polar orthorhombic (Pca21) HfO2 with Y on 6.25% of the cation sites and H on 3.12% of the anion sites, stress-free, one quasi-random Hf30Y2O62H2 cell, uniform polarization reversal with the polar and spacer layers swapping roles by r²SCAN+rVV10 (remark: another path to the same state is lower) => V/N_cation at the transition state 35.45 Å^3, computed E_g (at the transition state) 5.16 eV
am-HfO2 with a surface OH concentration of 6.7 per nm², surface Hf atom (bonded to 7 O; 2.6 Å below the adsorbate-free surface's top heavy atom) beside intact adsorbed Ta(NMe2)5, adsorption density 0.84 nm⁻² by r²SCAN ΔSCF on r²SCAN+rVV10 geometries (remark: its lab check passed, but had no case like this; one small patch, and a learned potential made the glass; its calibration, in a metal, may not carry over; a bond of the surface opens; less sure for a transition metal in a compound) => E_B(Hf 4f7/2) (adsorbate-free surface E_vac = 0, calibrated to one experimental line) 21.05 eV
amorphous SiO2 with 1.4 free OH per nm², reaction Si(dmae)2* + Hdmae(g) → Si(dmae)3* + H* (on O) (dmae = 2-dimethylaminoethoxide) at a top Si atom (originally bonded to 4 O), 1.45 nm² cell by ωB97M-V//r²SCAN+rVV10 (remark: not checked against measurements; a state is an ion pair, not a neutral adsorbed molecule; a state may be metastable; another Si also takes a fifth neighbour, which the equation doesn't show; crowded by its periodic images; one patch of a glass that a learned potential made; the site is in a strained three-membered ring; the surface is metastable, as it has a lower form) => reaction energy of the ligand's uptake -0.88 eV
hexagonal boron nitride, pair made of a Be-for-B substitution and a C-for-N substitution, at the measured lattice, charge +1, spin 1/2, about Cs symmetry, nucleus: N with 2 B at 1.46 Å and 1 Be at 1.67 Å, with the most spin, mean of 2 alike by DD-PBE0 on HSE06 geometries => ¹⁴N isotropic hyperfine coupling constant 28.4 MHz, axial part b of the ¹⁴N hyperfine interaction (A∥ = a_iso + 2b) 23.8 MHz, C_Q(¹⁴N) 2.93 MHz, spin-up minus spin-down electron count in the atom's Voronoi cell 0.458 electrons
a shorted capacitor of wurtzite Al0.67Sc0.33N (0001) between Mo(110) electrodes, 8 cation planes thick, ordered alloy with zigzag chains of the rarer cation, bcc Mo strained to fit the film, single domain, with Y in place of all the outermost cations at its top interface, polarized away from the top interface, at the interface that the polarization points toward by r²SCAN+rVV10 (remark: not checked against measurements) => height of the first electrode layer above the film's outermost cations 2.59 angstrom, interface-plane rumpling on the electrode side 0.42 angstrom, σ_Bader (electrode half next to the interface) -3.33 e/nm², average atoms-in-molecules (AIM) charge q(N) of the film's outermost nitrogen -2.22 e, maximum height of the film's N atoms above its outermost cation plane -0.37 angstrom
In-Ga-O in the amorphous phase (In:Ga at. ratio 1:1), O atom (bonded to 3 Ga; 3.85 Å from the defect) at an O vacancy with one H 2.1 Å away (charge -1; as H on metal; the missing O was bonded to 3 Ga; the metals nearest to the vacant site are Ga at 1.7 Å, In at 1.7 Å, Ga at 2.7 Å, Ga at 3.3 Å and Ga at 3.4 Å) by DFT-r2SCAN (remark: not checked against measurements; a learned potential made the glass; metals trap two of the electrons, and in HSE06 such forms are almost never as stable as charge +1; includes a lasting rearrangement of the glass; without the cell's charged background, about 0.2 eV higher per unit of positive charge; with the core hole its sign may differ) => O 1s BE shift (initial state only) vs. mean O BE of the defect-free film -0.27 eV, initial-state contribution to the O 1s binding energy shift, referenced to the same atom with no defect present -0.03 eV
bare Ir(111), Cl atom (bonded to In, and to Ir of the surface; one of 2 alike) of intact adsorbed InCl3, coverage 0.98 per nm² by PBEsol ΔSCF on r²SCAN+rVV10 geometries (remark: not checked against measurements; at best metastable, as a reacted form is lower) => Cl 2p3/2 BE shift (after adding the work function of the surface without adsorbates, reference: Cl attached to In in InCl3 vapor) -2.42 eV
SrTiO3-based perovskite alloy with 1 Nd on the Sr sublattice and 1 Al on the Ti sublattice per 8 formula units, monodomain at 0 K and constant strain, one unstressed quasi-random configuration, SG P1, pseudocubic lattice parameters a ≤ b ≤ c by r²SCAN+rVV10 with PBEsol's Born charges and ε∞ (remark: this method missed its lab check; the cell is polar, so this may be a frozen ferroelectric's response; omits the quantum motion that keeps real SrTiO3 non-polar) => isotropic average of the static dielectric tensor 190, static dielectric constant ε_0 in the a direction 209, static κ along the b axis 184, c-axis static dielectric constant 176
amorphous In-Ga-Zn oxide (In:Ga:Zn = 1:4:1), O atom (bonded to 2 Ga and 1 Zn; 3.77 Å from the defect) at an O vacancy holding two H (charge +2; as one H on metal and a hydroxyl; the missing O was bonded to 2 Ga and 1 Zn; nearest metals Ga at 1.9 Å, Ga at 2.2 Å, Zn at 2.6 Å, Ga at 3.0 Å and Ga at 3.6 Å) by DFT-r2SCAN (remark: such values missed their lab check; a learned potential made the glass) => oxygen-17 quadrupolar coupling C_Q 5.34 MHz, EFG tensor asymmetry 0.36
Pt at the Σ5 (210)[001] symmetric tilt grain boundary in fcc Rh, most stable site, one solute atom per 0.81 nm² by DFT-r2SCAN => distance from the Pt solute to the nearest Rh atom 2.78 angstrom, Pt solute charge from Bader analysis -0.35 e, platinum solute atomic volume from Voronoi analysis 16.4 Å^3
otherwise clean GaN(10-10), with one Mg atom in the nearest like top site that isn't bonded to the site, reaction H* + H* → H2(g) (recombinative desorption) at two bonded surface atoms (Ga-H and N-H), 1.32 nm² cell by transition-state theory on rev-vdW-DF2//r²SCAN+rVV10 (remark: r2SCAN+rVV10 missed its lab check on barriers) => log₁₀ of the first-order rate constant for barrier crossing at 700 °C, in s⁻¹ 2.3, log₁₀ of the first-order rate constant for barrier crossing at 900 °C, in s⁻¹ 4.2, log₁₀ of the first-order rate constant for barrier crossing at 1100 °C, in s⁻¹ 5.6
interstitial C near the interface of HfO2/SiO2 on Si(001) (model 2), 0.1 Å into the amorphous SiO2 from interface 3, the second interface of SiO2 with HfO2, bonded to 2 O + 1 Si at charge +2, bonded to 1 Hf + 1 O + 1 Si at charge -1 by DFT-HSE06 (remark: one site in one model) => total spin magnetization in charge state +1 1 μB, shortest interatomic distance from the C atom to a bonded neighbour, O, charge state +1 1.362 angstrom, atomic charge of C in the intrinsic atomic orbital basis, charge state +1 0.01 e, largest Hirshfeld atomic magnetic moment, on C, in charge state +1 0.51 μB